{"compound": "TiCuAl2", "space_group": "R3m", "method": "EAM (force field)", "cell volume per atom [Å^3/atom]": 15.9}
{"compound": "Al3PAs2", "space_group": "P3m1", "system": "under biaxial strain of +2% in the (10-10) plane", "method": "PET-OMat-S+D3(BJ) (machine-learned potential)", "isotropic average of the lattice thermal conductivity tensor at 300 K [W/mK]": 47.48, "phonon thermal conductivity perpendicular to the c-axis at 300 K [W/mK]": 52.74, "c-axis lattice thermal conductivity at 300 K [W/mK]": 36.96, "average lattice thermal conductivity of the isotopically pure crystal at 300 K [W/mK]": 47.48}